DFT results

Within ωB97M-V/SMD//B3LYP-D4 with no outer waters, the dication [Ca(NH2OH)(H2O)7]²⁺ in water (square antiprismatic, singlet, ligand bound by 1 O on N, protonated at amine N; ligand, in any protonation state: hydroxylamine) is found to have a Wiberg bond order from Ca to the ligand's O on N of 0.06, a lowest Ca–OH2 Wiberg bond index of 0.04 and a Ca–H₂O Wiberg bond order (highest value) of 0.06.